Computed values

Hf3Rh4In (R-3m), neutral Hf vacancy (14-fold site), 32-atom cell, from the pure elements | r²SCAN+rVV10 (remark: doubtful: it includes the strain energy of another functional's geometry) | energy of formation: 2.8 eV
AgFRaS (P4/nmm), (100)-oriented surface, 6.4 Å film | HSE06 | E_vac − E_VBM: 4.3 eV
CoMn₂Ni₈Pt (P2/m) | HSE06 | D(E) averaged from about 0.4 eV below to about 0.4 eV above EF: 0.266 states/eV per atom | spin polarization near the Fermi level: -15.94 % | maximum local spin moment: 3.847 Bohr magnetons
AgBSe2, Ge substituting for B in a sheet, 1 in 8 | HSE06 | lattice parameter along the a axis: 4.678 Å | unit-cell parameter b: 7.322 Å | separation of the outermost nuclei along the surface normal: 3.651 Å | ⟨dNN⟩ (dopant site, 3-fold coordination): 2.383 Å | relative variation of the area per atom: 1.861 %
Ca₂Cl₃O₂ (C2/m) | HSE06 (remark: doubtful: it includes the strain energy of another functional's geometry) | heat of formation: -1.9 eV atom⁻¹
Pd₁₂SbSc₃ (P4/mmm), neutral Sc vacancy (VSc) (site 2 of 2), 32-atom cell, from the pure elements | PBEsol | energy of formation: 5.3 eV
Al₄CuNiRu₂ (I4mm), (100)-oriented surface, 6.0 Å film | HSE12s | calculated band-gap energy: 0.0 eV
Cu₅Ni₆Ta (P2/m), (001)-oriented surface, 12.2 Å film | HSE06 | D(E) averaged from about 0.2 eV below to about 0.2 eV above EF: 0.333 states/eV per atom
CaTiO3 (Imma), Se substituting for O (4-fold site), 1 in 24 | r²SCAN+rVV10 | calculated largest eigenvalue gap in the neighborhood of the Fermi level: 1.905 eV | calculated HOMO-LUMO energy gap ΔEHL: 1.905 eV [experiment: undoped CaTiO3 (Pnma): band gap 3.5 eV (approximate value)]
Co4Cu7Al (Cm), neutral Co vacancy (next to 1 Al, 4 Co and 7 Cu), 36-atom cell | PBEsol | average outward relaxation of the first-neighbor shell around the defect: -0.015 Å | maximum change in position of a host atom: 0.142 Å
La6In2O (Fm-3m), neutral In vacancy, 36-atom cell, from the pure elements | r²SCAN+SOC | energy of formation: 3.5 eV
MoNb₂S₈Ta (Pmm2), neutral Nb vacancy (VNb) (site 1 of 2), 24-atom cell | LAK | D(E) averaged from about 0.4 eV below to about 0.4 eV above EF: 0.464 states/eV per atom
Co₂Cu₃ (C2/m) | HSE06 | calculated band-gap energy: 0.0 eV
La₃NPSb (P2₁/m), (001)-oriented surface, 9.2 Å film | r²SCAN+SOC | electron affinity χ: 2.6 eV
SrIr2In2 (I4/mmm), (100) surface, 4.5 Å film | r2SCAN (remark: doubtful) | D(E) averaged from about 0.2 eV below to about 0.2 eV above EF: 0.585 states/eV per atom
HgSSe₂Zn₂ (Imm2), (010)-oriented surface, 8.1 Å film | PET-OMat-S (machine-learned potential) | surface formation energy: 0.2 J m-2